DFT results

We ran DFT (r2SCAN) on an O atom (bonded to 1 In, 1 Ga and 1 Zn; to 1 In, 1 Ga and 2 Zn without the defect; 2.19 Å from the defect) at an O vacancy (charge +2; the missing O was bonded to 1 In, 1 Ga and 1 Zn; nearest metals Zn at 2.0 Å, Ga at 2.3 Å, In at 2.5 Å, Ga at 3.1 Å and Ga at 3.3 Å) in InGaZnO4 (amorphous) (remark: not checked against measurements; a learned potential made the glass; without the cell's charged background, about 0.2 eV higher per unit of positive charge; with the core hole its sign may differ) and found that its O 1s binding energy shift in the initial-state approximation, relative to the O mean in the pristine film is -0.34 eV and its O 1s binding energy shift in the initial-state approximation, relative to the same atom without the defect is 0.16 eV.